Simulation summary

[scalar-relativistic Hartree-Fock] isolated Ge⁰–W⁰ atom pair, lowest electronic state found, relative to the separate atoms (remark: not checked against measurements): interaction energy (0.8 Å apart) = 473.4 eV, interaction energy (0.9 Å apart) = 290.2 eV
[r2SCAN meta-GGA] threefold-coordinated Si atom bonded to two Si and one O, close to the HfO2/Si(001) interface, 0.4 Å into the Si from interface 1, the upper (001) face of Si against HfO2, total charge +1, reaction: among the atoms of Si-H + H in a bond of the channel, a step that breaks Si-H, Si-O and Si-H and forms Si-Si, Si-H, O-H and Hf-O (remark: one path at one site in one model; not checked against measurements): energy of the initial state relative to the neutral dangling bond alone, H2 in the gas and a hole at the valence edge of Si = -2.20 eV, energy of the final state relative to the neutral dangling bond alone, H2 in the gas and a hole at the valence edge of Si = -1.32 eV
[r2SCAN meta-GGA] wurtzite Al0.67Sc0.33N with Zn on 4.17% of the cation sites and Hf on 4.17% of the cation sites, stress-free, one quasi-random Al28Sc16Hf2Zn2N48 cell, single domain (remark: the same calculation in r2SCAN+rVV10 missed its lab check): piezoelectric constant d33 = 25.3 pm/V, piezoelectric constant d31 = -9.1 pm/V, piezoelectric constant d15 = -2.4 pm/V, piezoelectric constant d33,f of a clamped film (along c) = 13.06 pm/V
[DFT (PBEsol)] Mo5 cluster adsorbed on clean alpha-MoO3(010), lowest form found, unreacted with the surface (remark: the same calculation in r2SCAN+rVV10 missed its lab check; an atom lies within the surface; a larger cell may hold a lower, longer shape): binding energy per atom against isolated adatoms (positive if bound) = 0.34 eV, energy per atom relative to the bulk metal = 0.93 eV, binding energy per atom against free atoms (positive if bound) = 6.19 eV, energy to split into adsorbed clusters of 3 and 2 atoms = -0.92 eV
[r2SCAN meta-GGA] t-zirconium dioxide, N_O (remark: this charge state isn't settled): local moment on the N atom (charge +4, in its PAW sphere) = 0.43 μB, local moment on the N atom (charge +2, in its PAW sphere) = 0.54 μB
[transition-state theory on PBE0-D3(BJ)] gas-phase reaction Ir(iPr-amd)(C2H4)2 + NH3 → Ir(NH2)(C2H4)2 + HiPr-amd, iPr-amd: N,N'-diisopropylacetamidinato (remark: not checked against measurements; the saddle lies below the separated products; the barrier from the reactants' complex may be much higher): log10 of the rate per molecule in s⁻¹ under 100 Pa of the co-reactant (200 °C) = -4.5, log10 of the rate per molecule in s⁻¹ under 100 Pa of the co-reactant (300 °C) = -2.0, log10 of the rate per molecule in s⁻¹ under 100 Pa of the co-reactant (400 °C) = -0.2
[a collision-limit estimate on r²SCAN-D4//PBE0-D3(BJ) with Lindemann falloff] gas-phase reaction Ru(tmm)(CO)3 → Ru(tmm)(CO)2 + CO, tmm: trimethylenemethane (remark: not checked against measurements): log10 of an upper bound on the rate constant in s⁻¹ (300 °C, in 100 Pa of N2) = 0.2
[a collision-limit estimate on r²SCAN-D4//PBE0-D3(BJ)] gas-phase reaction YCl2(OEt) → YCl2 + OEt (remark: not checked against measurements): log10 of an upper bound on the high-pressure rate constant in s⁻¹ (200 °C) = -32.9, log10 of an upper bound on the high-pressure rate constant in s⁻¹ (300 °C) = -23.8, log10 of an upper bound on the high-pressure rate constant in s⁻¹ (400 °C) = -17.4
[r2SCAN meta-GGA] dangling Ge orbital (three Ge back-bond partners) close to the boundary between a nitrided GeO2 dielectric and (001)-oriented Ge, 0.9 Å into the Ge from interface 2, total charge 0, reaction: Ge• + H2 → Ge-H + H (remark: one path at one site in one model; the released atom ends up bonded, not free; not checked against measurements): energy of the initial state relative to the neutral dangling bond alone and H2 in the gas = 0.00 eV, energy of the transition state relative to the neutral dangling bond alone and H2 in the gas = 1.62 eV, energy of the final state relative to the neutral dangling bond alone and H2 in the gas = 0.85 eV, reaction energy from separated reactants to separated products = 1.76 eV
[TASK on r²SCAN geometries] BN in F-43m, coherent twin boundary on (111), a rotation twin, under 3% tensile strain along the plane's normal, counting the work against that constant stress, repeated every 34 Å (remark: not checked against measurements; a shift away from the gap comes only from the repetition): computed band gap narrowing = -0.053 eV, valence band edge relative to the perfect crystal's = 0.013 eV, conduction band edge relative to the perfect crystal's = 0.066 eV
[r2SCAN meta-GGA] 4H-silicon carbide, V_C-V_C pair, in its lowest form at each charge (remark: not checked against measurements): lowest principal value of the elastic dipole (positive if it expands the crystal) (charge +2, Fermi level at the valence band top) = -15.8 eV, middle principal value of the elastic dipole (positive if it expands the crystal) (charge +2, Fermi level at the valence band top) = -4.9 eV, highest principal value of the elastic dipole (positive if it expands the crystal) (charge +2, Fermi level at the valence band top) = 14.3 eV
[DFT (PBEsol)] ruthenium aluminide in Pm-3m, step along [011] on the Al-terminated (100) surface, unreconstructed, one layer high, from the vicinal (5 -1 1) surface with terraces 10.5 Å wide, lowest-energy edge termination in PBEsol at midway chemical potentials, whose least coordinated atom is Al with 6 neighbours, stoichiometric, mean over the Al atoms with 9 neighbours within 3.09 Å: outward displacement from the bulk site (normal to the vicinal surface) = -0.17 Å, mean change in its bond lengths from the bulk = -2.0 %
[scalar-relativistic r²SCAN] isolated Nb⁰–Tc⁰ atom pair, lowest electronic state found: energy of the next electron configuration found above the lowest (0.7 Å apart) = 0.03 eV, energy of the next electron configuration found above the lowest (0.8 Å apart) = 0.44 eV, energy of the next electron configuration found above the lowest (0.9 Å apart) = 0.87 eV, energy of the next electron configuration found above the lowest (1 Å apart) = 0.85 eV, energy of the next electron configuration found above the lowest (1.1 Å apart) = 0.72 eV, energy of the next electron configuration found above the lowest (1.2 Å apart) = 0.62 eV
[r²SCAN+rVV10] bare non-crystalline InGaZnO4, surface Zn atom (bonded to 3 O, and to N of the adsorbate; 1.5 Å below the adsorbate-free surface's top heavy atom) beside intact adsorbed trisilylamine, coverage 0.86 per nm² (remark: one small patch, and a learned potential made the glass; at best metastable, as a reacted form is lower): shortest bond length Zn-O = 1.96 Å, longest bond length Zn-O = 2.03 Å, bond length Zn-N (to the adsorbate) = 2.05 Å
[DFT (PBEsol)] polar orthorhombic (Pca21) HfO2 with Gd on 6.25% of the cation sites and compensating vacancies on 1.56% of the O sites, (111) film at +3% biaxial strain, one quasi-random Hf30Gd2O63 cell (remark: not checked against measurements): lattice constant a = 5.310 Å, lattice constant b = 5.107 Å, lattice constant c = 5.117 Å
[harmonic transition-state theory on rev-vdW-DF2] reaction MoH2(Cp)* → MoH(Cp)* + H* on Mo(110) (remark: this method missed its lab check on barriers): log10 of the forward rate constant in s⁻¹ (200 °C) = 9.8, log10 of the forward rate constant in s⁻¹ (300 °C) = 10.4, log10 of the forward rate constant in s⁻¹ (400 °C) = 10.9, log10 of the backward rate constant in s⁻¹ (300 °C, per site at unit coverages) = 8.5
[r²SCAN+rVV10//rev-vdW-DF2] MoSi2 in I4/mmm, (112) surface, outer planes as cut: Si/Si/Mo/Si at depths of 0.0/0.7/1.3/2.0 Å, axes: 3.2 × 3.2 × 7.9 Å (remark: not checked against measurements): work function = 4.57 eV [experiment: MoSi2 (I4/mmm): work function = 4.73 eV]
[r2SCAN meta-GGA] non-crystalline In–Ga–Zn oxide with [In]:[Ga]:[Zn] = 4:2:3, O atom (neighbours Zn at 2.00 Å (which has 4 O), In at 2.09 Å (5 O), In at 2.20 Å (5 O), In at 2.45 Å (6 O); 2.23 Å from the defect) at an O vacancy (charge +2; the missing O was bonded to 2 In, 1 Ga and 1 Zn; nearest metals Zn at 2.0 Å, In at 2.3 Å, In at 2.4 Å, Ga at 2.5 Å and Ga at 2.7 Å) (remark: not checked against measurements; a learned potential made the glass; without the cell's charged background, about 0.2 eV higher per unit of positive charge; with the core hole its sign may differ): initial-state O 1s binding-energy shift (relative to its element's mean in the defect-free film) = 0.41 eV, initial-state O 1s binding-energy shift (relative to the same atom without the defect) = 0.95 eV
[RPBE ΔSCF on r²SCAN+rVV10 geometries] adsorbate-free Rh(111), O atom (in C8H10O2Ru; bonded to C; one of 2 alike) of the adsorbed product of the step Ru(dmbd)(CO)3 → Ru(dmbd)(CO)2* + CO* (dmbd = 2,3-dimethylbutadiene), coverage 1.01 per nm² (remark: its lab check passed, but had no case like this; the product may have lower forms): core-level O 1s binding energy (from the Fermi level, calibrated to one measured line) = 530.92 eV
[DFT (PBEsol)] Ca-alloyed rock-salt MgO containing 1 Ca in place of Mg per 16 formula units, stress-free (remark: not checked against measurements): energy relative to 0.937 rock-salt MgO + 0.063 rock-salt CaO = 52.1 meV per formula unit
[LAK + Boltzmann transport with a constant relaxation time] SrOs2P2 in I4/mmm, r2SCAN structure (remark: the same calculation in r2SCAN missed its lab check on Hall coefficients for a constant mean free path): ordinary weak-field Hall coefficient at 295 K (negative if electron-like) (field along a) = 3.47 ×10⁻¹⁰ m³/C, ordinary weak-field Hall coefficient at 295 K (negative if electron-like) (field along c) = -6.27 ×10⁻¹⁰ m³/C, ordinary weak-field Hall coefficient at 295 K (negative if electron-like) (averaged over directions) = 0.226 ×10⁻¹⁰ m³/C
[RPBE//r²SCAN+rVV10] clean Ge(001)-(2×1) apart from the reaction site, reaction Cl* + H* → HCl(g) (recombinative desorption) at the two atoms of one dimer (Ge-Cl and Si-H), 2.56 nm² cell (remark: not checked against measurements): reaction energy (to the separated products) = 1.65 eV, reaction energy (to the adsorbed products, before desorption) = 1.79 eV, desorption energy of the gaseous product = -0.15 eV
[r²SCAN+rVV10] vitreous Si4O5N2, one CH4 molecule, at one cell's lowest site, centred 2.84 Å from the nearest atom of the undisturbed glass, closest contact H to O 2.54 Å, at rest (remark: a learned potential made the glass): harmonic wavenumber of the guest with the glass held still (7th highest mode) = 1340 cm-1, harmonic wavenumber of the guest with the glass held still (8th highest mode) = 1320 cm-1, harmonic wavenumber of the guest with the glass held still (9th highest mode) = 1300 cm-1, harmonic wavenumber of the guest with the glass held still (10th highest mode) = 360 cm-1, harmonic wavenumber of the guest with the glass held still (11th highest mode) = 280 cm-1, harmonic wavenumber of the guest with the glass held still (12th highest mode) = 270 cm-1
[r²SCAN+rVV10] adsorbate-free W(110), C atom (in C5O5W; bonded to O and W, and to 3 W of the surface; C-O 1.38 Å, C-W 2.25 Å, C-surface W 2.09 to 2.27 Å) of reacted W(CO)6 (split into C5O5W (on W) and CO (on W)), coverage 0.88 per nm² (remark: other products may be lower): height above the adsorbate-free surface's top heavy atom = 1.3 Å